Formula & Symmetry & Case & Functional & Remark & Result \\
\hline
V9MoW & Cm & at 3 GPa & r2SCAN & - & largest W–ligand distance in the first coordination shell 3.048 Å; volumetric change -1.377 % \\
W$_2$VS$_3$Se$_3$ & Cm, #8 & (100)-plane biaxial strain: +3% & r2SCAN+D3(BJ) & - & largest W–ligand distance in the first coordination shell 2.541 Å; strain perpendicular to the (100) plane -1.551 % \\
TaNbW$_2$ & Pmmm, #47 & (001)-plane biaxial strain: -1.5% & r2SCAN & - & largest W–ligand distance in the first coordination shell 2.821 Å; strain perpendicular to the (001) plane 1.753 % \\
W$_3$MoSi$_2$ & Fmm2, #42 & uniaxially strained by +2% along [100] & r2SCAN & - & largest W–ligand distance in the first coordination shell 3.161 Å; average transverse strain -0.543 % \\
MoW3Te8 & Imm2 & -1% biaxial strain in the (010) plane & r2SCAN+rVV10 & - & largest W–ligand distance in the first coordination shell 2.721 Å; strain perpendicular to the (010) plane 0.535 % \\
TaW$_7$ & C2/m, #12 & uniaxially strained by +1.6% along [100] & r2SCAN & - & largest W–ligand distance in the first coordination shell 2.805 Å; average transverse strain -0.475 % \\
W$_3$MoO$_{12}$ & Pmmm, #47 & (010)-plane biaxial strain: -0.8% & r2SCAN & - & largest W–ligand distance in the first coordination shell 1.903 Å; strain perpendicular to the (010) plane 0.623 % \\
WMo6 & C2/m & +1.6% biaxial strain in the (001) plane & r2SCAN & - & largest W–ligand distance in the first coordination shell 2.773 Å; strain perpendicular to the (001) plane -1.475 % \\
Nb2MoWSe8 & Pm & +1% biaxial strain in the (001) plane & r2SCAN+D3(BJ) & - & largest W–ligand distance in the first coordination shell 2.553 Å; strain perpendicular to the (001) plane -0.579 % \\
MnP-type tungsten phosphide & Pnma, #62 & uniaxially strained by -0.75% along [010] & r2SCAN & - & largest W–ligand distance in the first coordination shell 2.555 Å; average transverse strain 0.177 % \\
Zr2W2N3 & C2/m & +1.6% uniaxial strain along [100] & r2SCAN & - & largest W–ligand distance in the first coordination shell 2.158 Å; average transverse strain -0.464 % \\
WIrO4 & Cmmm & -1% biaxial strain in the (100) plane & r2SCAN & - & largest W–ligand distance in the first coordination shell 1.998 Å; strain perpendicular to the (100) plane 0.532 % \\
WMn$_2$B$_4$ & Immm, #71 & (010)-plane biaxial strain: +4.5% & PBEsol & - & largest W–ligand distance in the first coordination shell 2.465 Å; strain perpendicular to the (010) plane -2.952 % \\
W$_2$Pt$_2$AlCu & P2$_1$/m, #11 & - & r2SCAN & doubtful & largest W–ligand distance in the first coordination shell 2.968 Å \\
TaW$_3$ & Immm, #71 & (100)-plane biaxial strain: +3% & r2SCAN & - & largest W–ligand distance in the first coordination shell 2.841 Å; strain perpendicular to the (100) plane -2.166 % \\
YWO$_4$ & Cmmm, #65 & - & r2SCAN & - & largest W–ligand distance in the first coordination shell 2.050 Å \\
wolframite-type MgWO4 & P2/c & +1.5% uniaxial strain along [100] & PBEsol & - & largest W–ligand distance in the first coordination shell 2.123 Å; average transverse strain -0.441 % \\
WSn$_2$S$_6$ & C2/m, #12 & uniaxially strained by -2% along [010] & r2SCAN+rVV10 & - & largest W–ligand distance in the first coordination shell 2.448 Å; average transverse strain 0.331 % \\
Nb11W & Immm & at 5 GPa & r2SCAN & - & largest W–ligand distance in the first coordination shell 2.806 Å; volumetric change -2.567 % \\
Ta$_7$W & Cmmm, #65 & - & r2SCAN & - & largest W–ligand distance in the first coordination shell 2.805 Å \\
V$_2$WSi$_6$ & C222, #21 & - & r2SCAN & - & largest W–ligand distance in the first coordination shell 2.658 Å \\